Calculated properties

According to DFT-r2SCAN, orthorhombic Os2AlSi in Pmma, #51 has a depth of absorption at 30.4 nm by TDDFT of 26.6 nm, a depth of absorption at 58.4 nm by TDDFT of 6.8 nm, a reflectance at 30.4 nm by TDDFT of 1.21 % and a reflectance at 58.4 nm by TDDFT of 35.7 %.